DFT results

TiO₂/GeO₂ superlattice (rutile phase, (101) stacking), 2 and 2 cation planes in turn, stress-free, space group P21/c, the ideal rutile cell's axes, single domain at 0 K and fixed strain by r2SCAN+rVV10 with PBEsol's Born charges and ε∞ (remark: this method missed its lab check; undoped rutile TiO2 comes out much too soft) -> out-of-plane εr between E = ±1 MV/cm 23.5, out-of-plane ΔP at E = 1 MV/cm 1.99 μC/cm², dielectric energy density under a field of 1 MV/cm applied normal to the layers 0.99 J/cm³
the reaction Al(CH3)I* → AlI* + CH3* on Al/Cu-terminated η2-CuAl(001) (axes b < c < a) by rev-vdW-DF2 (remark: this method missed its lab check) -> reaction barrier measured from the adsorbed reactant 0.65 eV
CuAl₂ in No. 140, randomly distributed substitutional In on Al sites, 24.8 per 100 lattice sites, or 37% of the Al sites, atoms at rest, averaged over directions by PBEsol + Kubo-Greenwood -> residual electrical resistivity 5.3 μΩ cm, residual electrical resistivity normalized by defect concentration 0.21 μΩ cm per % of sites
a bilayer of GaSe-type Ga2SSe (Se-Ga-Ga-S from the bottom) on HfS2 in AbC BaaB stacking, sites lettered from the bottom, anions in capitals, strained to a common lattice by HSE06-D3(BJ) on r2SCAN+rVV10 geometries (remark: not checked against measurements) -> electrostatic potential step Δφ across the slab (vacuum above minus below) -243.1 mV
θ-Al2O3 in C2/m, Si on Al's site next to a vacancy of O, charge 0, spin 1/2, on the Al site with 4 O at a mean 1.77 Å and the O site with 3 Al at a mean 1.79 Å, about C1 symmetry, nucleus: O with 3 Al at 1.75 to 1.88 Å, 1.87 Å from the atom with the most spin by DD-PBE0 on HSE06 geometries -> isotropic ¹⁷O hyperfine constant A_iso -46.1 MHz, ¹⁷O dipolar hyperfine coupling T (A∥ = a_iso + 2T) -6.94 MHz, ¹⁷O nuclear quadrupole coupling e²Qq/h 2.73 MHz, Voronoi atomic spin population ρ 0.054 electrons
amorphous Si₂N₂O with NH₂, OH and NH surface densities of 1.7, 3.4 and 3.4 nm⁻², respectively, etch step (*N)(*O)2Si(NH2) + HF(g) + HF(g) → (*N)(*O)2SiF + HF(g) + NH3(g) (HF replacing NH2, with a second HF as the proton's relay), at the Si that starts bonded to O at 1.63, O at 1.64, N at 1.71 and N at 1.72 Å, whose 1.71 Å bond breaks, 1.18 nm² cell by r2SCAN+rVV10 (remark: its edge-sharing tetrahedra may be unusually reactive; one patch of a glass that a learned potential made; one site of one small amorphous model; the surface is metastable, as it has a lower form) -> ZPE contribution to the overall reaction energy (reactants and products both separated) 0.05 eV
amorphous InGaZnO4 with 6.9 OH per nm², band of the umbrella of CH3 bonded to Ga (2 modes per cell) at the reacting site before the step O-GaMe2* + H2O → O-GaMe(OH)* + CH4 (earlier: GaMe3 binds at O-H and loses Me as CH4), 1.2 nm² cell by PBEsol (remark: not checked against measurements; one small patch, and a learned potential made the glass; noisy force constants) -> integrated IR absorption intensity per cell, polarised along the surface normal 3.2 km/mol
zircon-type HfSiO₄, defect pair of B at the Si position and F at the O position (BSi–FO), charge +1, spin 1/2, about Cs symmetry, nucleus: F with 2 Hf at 2.10 to 2.23 Å, 1 B at 2.23 Å and 1 O at 2.39 Å, part of the defect, 2.42 Å from the atom with the most spin by PBEsol on HSE06 geometries -> Voronoi atomic spin population ρ 0.000 electrons
InSb (F-43m) with Si replacing 1.56% of the Sb atoms (2.3×10²⁰ cm⁻³), periodic array of neutral dopants, at the undoped r2SCAN+rVV10 lattice, no spin-orbit coupling by LAK on r2SCAN geometries (remark: not checked against measurements) -> band velocity renormalization v/v_undoped at the Fermi surface (corrected for Brillouin-zone folding) 0.99, fraction of spectral weight remaining in the unfolded band at the Fermi surface (FS) 99 %, Si character of the band at the Fermi surface 0.9 %, fraction of the band on the replaced host atom prior to doping, at the Fermi surface 1.2 %
4H-SiC in No. 186, defect pair of Sc at the Si position and a C vacancy (ScSi–VC), on the hexagonal site of C and the quasi-cubic site of Si, net spin 0 μB at charge -1 and 1 μB at charge -2 by HSE06 + one-dimensional multiphonon theory (remark: the spin is unsure; a lower electronic state was found; such values missed their lab check badly, and real capture can be far faster) -> electron trapping cross-section at 300 K, direct multiphonon mechanism, trap charge -1 before capture 4.3e-18 cm², electron trapping cross-section at 150 K, direct multiphonon mechanism, trap charge -1 before capture 1.4e-18 cm², electron trapping cross-section at 450 K, direct multiphonon mechanism, trap charge -1 before capture 6.4e-18 cm², electron capture coefficient Cn at 300 K by direct multiphonon capture, initial charge state -1 8.4e-11 cm³/s, local Arrhenius activation energy of the electron-capture cross-section σn at about 300 K, trap charge -1 before capture 0.03 eV
subsurface interstitial B under the Si/Ti-terminated C54-TiSi2(131) surface, axes a < b < c, 1.4 B atoms/nm², most stable site up to 2.15 Å deep by rev-vdW-DF2 (remark: this method missed its lab check on pure metals) -> B absorption energy E_abs referenced to gas-phase BH₃ − 3/2 H₂ (negative values are exothermic) -1.11 eV, relative energy vs. surface B -0.29 eV
CH₃CH₂CH₃(ads) → CH₃CH₂CH₂(ads) + H(ads) on Al-terminated D023-ZrAl₃(110) by optB88-vdW//rev-vdW-DF2 (remark: the same calculation in rev-vdW-DF2 missed its lab check) -> reaction barrier measured from the adsorbed reactant 1.41 eV, transition-state energy relative to the gas-phase reactant 1.06 eV